Calculated properties

At the MACE-MPA-0+D3(BJ) (machine-learned potential) level, Sc<sub>2</sub>InAl<sub>2</sub>N<sub>5</sub> [R-3m, #166] shows a G<sub>H</sub> of 120.2 GPa, an E<sub>Hill</sub> of 305.6 GPa, a stiffness matrix element C11 of 415.5 GPa, a stiffness matrix element C12 of 167.7 GPa, a stiffness matrix element C13 of 111.0 GPa and a stiffness matrix element C33 of 399.0 GPa.
At the PET-MAD-S 1.6 (machine-learned potential) level, Ag<sub>10</sub>P<sub>2</sub>S<sub>8</sub>I<sub>3</sub>Cl [Cm, #8] shows a largest normal-mode wavenumber at the simulation cell's Brillouin-zone center of 498.4 1/cm and an alloy formation enthalpy from the Amm2 parent compounds Ag<sub>5</sub>PS<sub>4</sub>I<sub>2</sub> and Ag<sub>5</sub>PS<sub>4</sub>Cl<sub>2</sub> of -5.621 meV per atom.
At the PBE level, CuAgMg₂As₂ [P4̄m2] shows a theoretical band gap E<sub>g</sub> of 0.00 eV.
At the PBE level, W<sub>3</sub>MoSi<sub>8</sub> [Cmmm, #65] shows a ΔE<sub>f</sub> of -0.37 eV per atom.
According to revPBE, a (0001) slab of hcp Cu (film thickness 6.4 Å) (remark: doubtful: it includes the strain energy of another functional's geometry) has a surface formation energy of 1.06 J/m². As measured, Cu (Fm-3m) has a mean surface energy of 1.75 J/m² (in ultra high vacuum or helium).
At the PBE level, Sc<sub>2</sub>YInAl<sub>2</sub>N<sub>6</sub> [P1, #1] shows a calculated density of 4.352 g/cm³, an average nearest-neighbor distance ⟨d<sub>NN</sub>⟩ of 1.993 Å, a cell parameter a of 5.203 Å, a b lattice parameter of 6.028 Å, a unit-cell parameter c of 6.053 Å and an avg. distance from In to its 4 NNs of 2.213 Å.
According to r2SCAN, PtPdGeSi [Pmn2<sub>1</sub>, #31] has a cell parameter a of 3.589 Å, a b lattice parameter of 5.724 Å, a unit-cell parameter c of 6.092 Å, a calculated density of 10.67 g/cm³, an average nearest-neighbor distance ⟨d<sub>NN</sub>⟩ of 2.449 Å and a shortest interatomic distance of 2.421 Å.
At the LDA level, a substitutional Sn impurity at the Bi site (Sn<sub>Bi</sub>) in InBi [P4/nmm, #129] (12.5% Sn doping, +0.5% biaxial strain in the (001) plane) shows a DOS near E<sub>F</sub> (about ±0.4 eV) of 0.436 states/eV per atom.
At the HSE06 level, a (100) slab of K<sub>4</sub>NaCl<sub>5</sub> [C2/m, #12] (film thickness 6.4 Å) shows an electron affinity χ of 1.78 eV.
At the PBEsol level, a (001) slab of Ga<sub>2</sub>PAs [C2/m, #12] (film thickness 13.4 Å) shows an average nearest-neighbor distance ⟨d<sub>NN</sub>⟩ of 2.382 Å, a distance between the top and bottom atomic planes of the slab of 10.95 Å and a shortest interatomic distance of 2.330 Å.
According to PBEsol, a (11-20) slab of InAlAsSb [R3m, #160] (film thickness 4.3 Å) has a theoretical band gap E<sub>g</sub> of 1.51 eV.
According to PBEsol+SOC, a substitutional Rh impurity at the Pt site (Rh<sub>Pt</sub>) (next to 6 Te) in PtSeTe [P-3m1, #164] (1 in every 8 substituted) has a DOS near E<sub>F</sub> (about ±0.4 eV) of 0.385 states/eV per atom.
According to PBEsol, a (111) slab of purple plague (AuAl<sub>2</sub>) [Fm-3m, #225] (film thickness 6.9 Å) has a work function φ of 4.43 eV.
According to LDA, a substitutional Sn impurity at the In site (Sn<sub>In</sub>) (site 1 of 7) in In<sub>7</sub>GaAs<sub>8</sub> [Pm, #6] (7.14% Sn substitution) has a cell parameter a of 7.353 Å, a b lattice parameter of 4.260 Å, a unit-cell parameter c of 14.05 Å, an average distance from the dopant site to its 4 nearest neighbors of 2.634 Å and a lattice volume change on a per-atom basis of 1.088 %.
At the PBEsol level, a (001) slab of rutile HfO<sub>2</sub> (film thickness 8.0 Å) shows an electron affinity χ of 2.06 eV. Measurements on HfO2 (phase not stated) find an electron affinity of 2.7 eV.
At the PBEsol level, CdCu<sub>2</sub> [I4<sub>1</sub>/amd, #141] shows a DOS near E<sub>F</sub> (about ±0.4 eV) of 0.354 states/eV per atom.
According to PBEsol, a neutral Zn monovacancy (V<sub>Zn</sub>) (site 2 of 4) in Zn<sub>4</sub>S<sub>3</sub>Se [P3m1, #156] (32-atom host supercell, chemical potentials taken from the elemental phases) (remark: doubtful: it includes the strain energy of another functional's geometry) has an E<sub>f</sub> of 3.79 eV.
At the r2SCAN level, a neutral Pd monovacancy (V<sub>Pd</sub>) in full-Heusler LiPd<sub>2</sub>Ge (32-site supercell) shows a DOS near E<sub>F</sub> (about ±0.4 eV) of 0.384 states/eV per atom.
According to PW91, TiCu<sub>2</sub>Al [P4mm, #99] has a DOS near E<sub>F</sub> (about ±0.2 eV) of 0.652 states/eV per atom and a mean Fermi velocity ⟨v<sub>F</sub>⟩ of 3.599 10⁵ m/s.
According to HSE06, a (11-20) slab of In<sub>3</sub>NP<sub>2</sub> [P3m1, #156] (film thickness 3.9 Å) has a theoretical band gap E<sub>g</sub> of 2.55 eV.
At the PBEsol level, InGa3Al2N6 [P3m1] shows a cell parameter a of 3.211 Å and a unit-cell parameter c of 15.74 Å.
According to vdW-DF-C09, an ultrathin sheet of GeSb<sub>2</sub>Se<sub>4</sub> (remark: doubtful) has an electron affinity χ of 4.86 eV.
According to LDA, CaZnF4 [I41/a] has a theoretical minimum direct band gap of 5.096 eV.
At the r2SCAN level, a substitutional S impurity at the N site (S<sub>N</sub>) (site 3 of 4) in WMoN<sub>2</sub> [P3m1, #156] (1 in every 16 substituted) shows a substitution energy E<sub>sub</sub> of 1.94 eV.